Calculated properties

DFT (PBEsol) predicts that tetragonal Y$_{3}$CuAg$_{2}$ (P4/mmm) has a Voigt–Reuss–Hill shear modulus of 33.40 GPa, an isotropic Young's modulus in the Voigt–Reuss–Hill (VRH) scheme of 87.43 GPa, a C11 of 113.8 GPa, a C12 of 53.42 GPa, a C13 of 60.55 GPa and a C33 of 110.3 GPa.
MACE-MPA-0 (machine-learned potential) predicts that monoclinic Na$_{2}$Be$_{5}$Zn$_{3}$P$_{6}$ (Cm) has a Voigt–Reuss–Hill shear modulus of 26.74 GPa, an isotropic Young's modulus in the Voigt–Reuss–Hill (VRH) scheme of 70.13 GPa, a highest Gamma-point phonon wavenumber of the calculated cell of 585.5 cm⁻¹, an E$_{mix}$ (ref. NaBe$_{4}$P$_{3}$ and NaZn$_{4}$P$_{3}$, both R$\bar{3}$m) of 75.47 meV/atom, a Voigt-Reuss-Hill Poisson ratio ν$_{VRH}$ of 0.311 and a longitudinal sound speed in the polycrystalline material of 5.668 km s⁻¹.
DFT (r2SCAN) predicts that HgZn3S4 (Amm2) has a Voigt–Reuss–Hill shear modulus of 27.61 GPa, an isotropic Young's modulus in the Voigt–Reuss–Hill (VRH) scheme of 73.51 GPa, a Voigt-Reuss-Hill Poisson ratio ν$_{VRH}$ of 0.331, a longitudinal sound speed in the polycrystalline material of 4.592 km s⁻¹, a v$_{t}$ (polycrystal) of 2.308 km s⁻¹ and a Debye temperature from elastic constants of 279.2 K.
EAM (force field) gives ZrAuNi4 (F-43m) a Voigt–Reuss–Hill shear modulus of 58.15 GPa, an isotropic Young's modulus in the Voigt–Reuss–Hill (VRH) scheme of 156.3 GPa, a C11 of 227.0 GPa, a C12 of 136.9 GPa, a C44 of 68.97 GPa and a highest Gamma-point phonon wavenumber of the calculated cell of 380.1 cm⁻¹.
PET-OMat-S (machine-learned potential) predicts that Cd2Zn2Mg4TeSSe6 (Cm) has a Voigt–Reuss–Hill shear modulus of 16.99 GPa, an isotropic Young's modulus in the Voigt–Reuss–Hill (VRH) scheme of 45.33 GPa, a highest Gamma-point phonon wavenumber of the calculated cell of 335.9 cm⁻¹, an E$_{mix}$ (ref. Mg$_{2}$ZnCdSSe$_{3}$ and Mg$_{2}$ZnCdTeSe$_{3}$, both Cm) of 3.044 meV/atom, a Voigt-Reuss-Hill Poisson ratio ν$_{VRH}$ of 0.334 and a longitudinal sound speed in the polycrystalline material of 4.049 km s⁻¹.
PET-MAD-S 1.6 (machine-learned potential) gives tetragonal Sr$_{4}$Ir$_{3}$PtSi$_{4}$ (I$\bar{4}$2m) a Voigt–Reuss–Hill shear modulus of 22.57 GPa, an isotropic Young's modulus in the Voigt–Reuss–Hill (VRH) scheme of 56.01 GPa, a highest Gamma-point phonon wavenumber of the calculated cell of 405.0 cm⁻¹ and a Voigt-Reuss-Hill Poisson ratio ν$_{VRH}$ of 0.241.
SevenNet-l3i5 (machine-learned potential) gives monoclinic Ba$_{2}$Zn$_{2}$PAsO (Cm) a Voigt–Reuss–Hill shear modulus of 19.40 GPa, an isotropic Young's modulus in the Voigt–Reuss–Hill (VRH) scheme of 50.69 GPa, a Voigt-Reuss-Hill Poisson ratio ν$_{VRH}$ of 0.306, a longitudinal sound speed in the polycrystalline material of 3.558 km s⁻¹, a v$_{t}$ (polycrystal) of 1.880 km s⁻¹ and a Debye temperature from elastic constants of 220.7 K.
PET-OMat-S (machine-learned potential) gives rhombohedral SrNiAl$_{2}$ (R3m) a Voigt–Reuss–Hill shear modulus of 30.13 GPa, an isotropic Young's modulus in the Voigt–Reuss–Hill (VRH) scheme of 76.37 GPa, a C11 of 135.1 GPa, a C12 of 40.74 GPa, a C13 of 23.17 GPa and a C33 of 74.43 GPa.
MACE-MPA-0+D3(BJ) (machine-learned potential) predicts that In8AlGaAs10 (Cm) has a Voigt–Reuss–Hill shear modulus of 22.34 GPa, an isotropic Young's modulus in the Voigt–Reuss–Hill (VRH) scheme of 59.64 GPa, a highest Gamma-point phonon wavenumber of the calculated cell of 347.0 cm⁻¹, an E$_{mix}$ (ref. In$_{4}$AlAs$_{5}$ and In$_{4}$GaAs$_{5}$, both Imm2) of 0.143 meV/atom, a Voigt-Reuss-Hill Poisson ratio ν$_{VRH}$ of 0.335 and a H$_{V}$ (empirical estimate) of 3.373 GPa.
hybrid DFT (HSE06) predicts that tetragonal AgAlTe$_{2}$ (I$\bar{4}$2d) has a Voigt–Reuss–Hill shear modulus of 17.98 GPa, an isotropic Young's modulus in the Voigt–Reuss–Hill (VRH) scheme of 47.65 GPa, a C11 of 61.60 GPa, a C12 of 36.42 GPa, a C13 of 38.25 GPa and a C33 of 58.87 GPa.
Stillinger-Weber (force field) predicts that HgZn2S3 (Fdd2) has a Voigt–Reuss–Hill shear modulus of 22.85 GPa, an isotropic Young's modulus in the Voigt–Reuss–Hill (VRH) scheme of 62.44 GPa, a Voigt-Reuss-Hill Poisson ratio ν$_{VRH}$ of 0.366, a longitudinal sound speed in the polycrystalline material of 4.431 km s⁻¹, a v$_{t}$ (polycrystal) of 2.036 km s⁻¹ and a Debye temperature from elastic constants of 245.8 K.
PET-OMAD-S (machine-learned potential) predicts that AlPdBaSi2 (I-4m2) has a Voigt–Reuss–Hill shear modulus of 41.02 GPa, an isotropic Young's modulus in the Voigt–Reuss–Hill (VRH) scheme of 105.1 GPa, a C11 of 136.2 GPa, a C12 of 41.43 GPa, a C13 of 62.37 GPa and a C33 of 113.8 GPa.
DFT (PBEsol) predicts that monoclinic Y$_{4}$Au$_{4}$Si$_{3}$Ge (Cm) has a Voigt–Reuss–Hill shear modulus of 48.36 GPa, an isotropic Young's modulus in the Voigt–Reuss–Hill (VRH) scheme of 125.2 GPa, a highest Gamma-point phonon wavenumber of the calculated cell of 326.4 cm⁻¹, an E$_{mix}$ (ref. YAuSi and YAuGe, both P63mc) of 2.076 meV/atom, a Voigt-Reuss-Hill Poisson ratio ν$_{VRH}$ of 0.295 and a longitudinal sound speed in the polycrystalline material of 4.284 km s⁻¹.
MACE-MPA-0 (machine-learned potential) predicts that Zn2TaNb3N8 (R-3m) has a Voigt–Reuss–Hill shear modulus of 84.71 GPa, an isotropic Young's modulus in the Voigt–Reuss–Hill (VRH) scheme of 220.9 GPa, a highest Gamma-point phonon wavenumber of the calculated cell of 661.9 cm⁻¹, a Voigt-Reuss-Hill Poisson ratio ν$_{VRH}$ of 0.304, a longitudinal sound speed in the polycrystalline material of 6.606 km s⁻¹ and a v$_{t}$ (polycrystal) of 3.508 km s⁻¹.
DFT (r2SCAN) predicts that SrCaZnN2 (I4mm) has a Voigt–Reuss–Hill shear modulus of 41.17 GPa, an isotropic Young's modulus in the Voigt–Reuss–Hill (VRH) scheme of 105.2 GPa, a C11 of 138.6 GPa, a C12 of 32.26 GPa, a C13 of 43.73 GPa and a C33 of 205.3 GPa.
MACE-MPA-0 (machine-learned potential) predicts that V12CoPd3 (Fm-3) has a Voigt–Reuss–Hill shear modulus of 65.86 GPa, an isotropic Young's modulus in the Voigt–Reuss–Hill (VRH) scheme of 173.7 GPa, a highest Gamma-point phonon wavenumber of the calculated cell of 184.6 cm⁻¹, an E$_{mix}$ (ref. V$_{3}$Co and V$_{3}$Pd, both Pm$\bar{3}$n) of 3.249 meV/atom, a Voigt-Reuss-Hill Poisson ratio ν$_{VRH}$ of 0.319 and a longitudinal sound speed in the polycrystalline material of 5.686 km s⁻¹.
DFT-LDA gives trigonal LiTlZnSe$_{2}$ (P3m1) a Voigt–Reuss–Hill shear modulus of 20.87 GPa, an isotropic Young's modulus in the Voigt–Reuss–Hill (VRH) scheme of 53.99 GPa, a C11 of 73.71 GPa and a C12 of 30.70 GPa.
SevenNet-l3i5 (machine-learned potential) gives cubic Zr$_{3}$GeO$_{8}$ (P$\bar{4}$3m) a Voigt–Reuss–Hill shear modulus of 77.92 GPa, an isotropic Young's modulus in the Voigt–Reuss–Hill (VRH) scheme of 208.2 GPa, a highest Gamma-point phonon wavenumber of the calculated cell of 719.1 cm⁻¹, a Voigt-Reuss-Hill Poisson ratio ν$_{VRH}$ of 0.336, a longitudinal sound speed in the polycrystalline material of 7.338 km s⁻¹ and a v$_{t}$ (polycrystal) of 3.649 km s⁻¹.
PET-MAD-S 1.6 (machine-learned potential) predicts that orthorhombic Zr$_{3}$SeS (Cmcm) has a Voigt–Reuss–Hill shear modulus of 43.08 GPa, an isotropic Young's modulus in the Voigt–Reuss–Hill (VRH) scheme of 108.7 GPa, a highest Gamma-point phonon wavenumber of the calculated cell of 279.7 cm⁻¹, an E$_{mix}$ (ref. Zr$_{3}$Se$_{2}$ and Zr$_{3}$S$_{2}$, both I4/mmm) of 14.70 meV/atom, a Voigt-Reuss-Hill Poisson ratio ν$_{VRH}$ of 0.261 and a longitudinal sound speed in the polycrystalline material of 4.699 km s⁻¹.
MACE-MPA-0 (machine-learned potential) predicts that monoclinic AlTaNbW$_{5}$ (Pm) has a Voigt–Reuss–Hill shear modulus of 93.45 GPa, an isotropic Young's modulus in the Voigt–Reuss–Hill (VRH) scheme of 252.1 GPa, a highest Gamma-point phonon wavenumber of the calculated cell of 271.4 cm⁻¹, an E$_{mix}$ (ref. AlTa$_{2}$W$_{5}$ and AlNb$_{2}$W$_{5}$, both Pm) of 1.697 meV/atom, a Voigt-Reuss-Hill Poisson ratio ν$_{VRH}$ of 0.349 and a longitudinal sound speed in the polycrystalline material of 5.088 km s⁻¹.
MACE-MPA-0 (machine-learned potential) gives Ga2SbS4 (I4/m) a Voigt–Reuss–Hill shear modulus of 14.70 GPa, an isotropic Young's modulus in the Voigt–Reuss–Hill (VRH) scheme of 33.14 GPa, a C11 of 39.39 GPa, a C12 of -9.02 GPa, a C13 of 2.75 GPa and a C33 of 74.51 GPa.
MACE-MPA-0 (machine-learned potential) gives orthorhombic CaO$_{3}$ (Aea2) a Voigt–Reuss–Hill shear modulus of 30.29 GPa, an isotropic Young's modulus in the Voigt–Reuss–Hill (VRH) scheme of 80.69 GPa, a Voigt-Reuss-Hill Poisson ratio ν$_{VRH}$ of 0.332, a longitudinal sound speed in the polycrystalline material of 6.425 km s⁻¹, a v$_{t}$ (polycrystal) of 3.223 km s⁻¹ and a Debye temperature from elastic constants of 463.3 K.
PET-OMat-S (machine-learned potential) predicts that In2AuCoSb2 (R-3m) has a Voigt–Reuss–Hill shear modulus of 21.64 GPa, an isotropic Young's modulus in the Voigt–Reuss–Hill (VRH) scheme of 59.56 GPa, a C11 of 109.8 GPa, a C12 of 60.81 GPa, a C13 of 66.47 GPa and a C33 of 114.0 GPa.
MACE-MPA-0 (machine-learned potential) gives orthorhombic Mg$_{2}$ZnHgSe$_{2}$Te$_{2}$ (Amm2) a Voigt–Reuss–Hill shear modulus of 15.52 GPa, an isotropic Young's modulus in the Voigt–Reuss–Hill (VRH) scheme of 41.18 GPa, a highest Gamma-point phonon wavenumber of the calculated cell of 260.4 cm⁻¹, an E$_{mix}$ (ref. Zn$_{3}$HgSe$_{2}$Te$_{2}$ and Mg$_{3}$HgSe$_{2}$Te$_{2}$, both Amm2) of 14.80 meV/atom, a Voigt-Reuss-Hill Poisson ratio ν$_{VRH}$ of 0.327 and a longitudinal sound speed in the polycrystalline material of 3.491 km s⁻¹.
DFT (PBEsol) predicts that orthorhombic SrZnO$_{2}$ (Pna2$_{1}$) has a Voigt–Reuss–Hill shear modulus of 18.39 GPa, an isotropic Young's modulus in the Voigt–Reuss–Hill (VRH) scheme of 51.61 GPa, a Voigt-Reuss-Hill Poisson ratio ν$_{VRH}$ of 0.403, a longitudinal sound speed in the polycrystalline material of 4.785 km s⁻¹ and a v$_{t}$ (polycrystal) of 1.925 km s⁻¹.
PET-OMAD-S (machine-learned potential) gives monoclinic MgPb$_{7}$Se$_{7}$S (Cm) a Voigt–Reuss–Hill shear modulus of 23.22 GPa, an isotropic Young's modulus in the Voigt–Reuss–Hill (VRH) scheme of 60.05 GPa, a highest Gamma-point phonon wavenumber of the calculated cell of 198.4 cm⁻¹, an E$_{mix}$ (ref. MgPb$_{7}$Se$_{8}$ and MgPb$_{7}$S$_{8}$, both C2/m) of 2.801 meV/atom, a Voigt-Reuss-Hill Poisson ratio ν$_{VRH}$ of 0.293 and a longitudinal sound speed in the polycrystalline material of 3.170 km s⁻¹.
SevenNet-0 (machine-learned potential) gives In5N2PAs2 (Imm2) a Voigt–Reuss–Hill shear modulus of 19.97 GPa, an isotropic Young's modulus in the Voigt–Reuss–Hill (VRH) scheme of 54.16 GPa, a Voigt-Reuss-Hill Poisson ratio ν$_{VRH}$ of 0.356, a H$_{V}$ (empirical estimate) of 3.015 GPa, a longitudinal sound speed in the polycrystalline material of 3.937 km s⁻¹ and a v$_{t}$ (polycrystal) of 1.861 km s⁻¹.
GFN1-xTB (tight binding) gives orthorhombic Ga$_{2}$AlAsP$_{2}$ (C222$_{1}$) a Voigt–Reuss–Hill shear modulus of 34.41 GPa, an isotropic Young's modulus in the Voigt–Reuss–Hill (VRH) scheme of 87.06 GPa, a highest Gamma-point phonon wavenumber of the calculated cell of 390.1 cm⁻¹, an E$_{mix}$ (ref. Ga$_{2}$AlP$_{3}$ and Ga$_{2}$AlAs$_{3}$, both I$\bar{4}$m2) of -21.82 meV/atom, a Voigt-Reuss-Hill Poisson ratio ν$_{VRH}$ of 0.265 and a H$_{V}$ (empirical estimate) of 5.196 GPa.
PET-OMat-S (machine-learned potential) gives Y3PdZn3Ge2 (P-62m) a Voigt–Reuss–Hill shear modulus of 42.69 GPa, an isotropic Young's modulus in the Voigt–Reuss–Hill (VRH) scheme of 108.5 GPa, a C11 of 121.1 GPa, a C12 of 35.02 GPa, a C13 of 71.44 GPa and a C33 of 127.7 GPa.
Stillinger-Weber (force field) gives monoclinic Cd$_{4}$S$_{3}$Te (Cm) a Voigt–Reuss–Hill shear modulus of 33.55 GPa, an isotropic Young's modulus in the Voigt–Reuss–Hill (VRH) scheme of 83.89 GPa, a Voigt-Reuss-Hill Poisson ratio ν$_{VRH}$ of 0.250, a longitudinal sound speed in the polycrystalline material of 4.405 km s⁻¹, a v$_{t}$ (polycrystal) of 2.542 km s⁻¹ and a Debye temperature from elastic constants of 280.4 K.
DFT-LDA gives tetragonal CsKTl$_{2}$Se$_{4}$ (I422) a Voigt–Reuss–Hill shear modulus of 12.84 GPa, an isotropic Young's modulus in the Voigt–Reuss–Hill (VRH) scheme of 32.97 GPa, a highest Gamma-point phonon wavenumber of the calculated cell of 197.9 cm⁻¹, an E$_{mix}$ (ref. KTlSe$_{2}$ and CsTlSe$_{2}$, both I4/mcm) of 14.47 meV/atom, a Voigt-Reuss-Hill Poisson ratio ν$_{VRH}$ of 0.284 and a longitudinal sound speed in the polycrystalline material of 2.607 km s⁻¹.
SevenNet-l3i5 (machine-learned potential) predicts that orthorhombic ScZr$_{2}$Fe (Pnma) has a Voigt–Reuss–Hill shear modulus of 24.38 GPa, an isotropic Young's modulus in the Voigt–Reuss–Hill (VRH) scheme of 67.08 GPa and a Voigt-Reuss-Hill Poisson ratio ν$_{VRH}$ of 0.376.